Calculated properties

| Formula | Space group | Method | Result |
|---|---|---|---|
| Ba1 Np1 Pd1 S3 | P2₁/m, no. 11 | r²SCAN | average Bader volume of Ba 26.9 Å³; average Bader volume of Pd 18.5 Å³; average Bader volume of Np 19.8 Å³; average Bader volume of S 28.7 Å³ |
| EuYbI4 | P2/m | r²SCAN+rVV10 | average Bader volume of Eu 21.9 Å³; average Bader volume of Yb 18.1 Å³; average Bader volume of I 51.4 Å³ |